compound  symmetry  functional  result
triclinic Bi2Sb2C3H6Te5Cl2  P-1  HSE06 with spin-orbit coupling  valley splitting Δv of the valence band edge at the HSE06 level 0.000 meV; Rashba character of the spin texture around the conduction band minimum in HSE06 0.00 %; HSE06 Rashba fraction of the VBM spin texture 0.00 %
(331) cubic CuFeSc2 surface  Fm-3m  DFT (r2SCAN)  surface energy σ 1.55 J/m²